C-doped monoclinic Hf0.5Zr0.5O2 (P21/c) with 6.25% of cation sites substituted, stress-free, one quasi-random Hf15Zr15C2O64 cell
functional: DFT (LDA)
remark: not checked against measurements
energy relative to the polar orthorhombic Pca2_1 phase: -45.9 meV per formula unit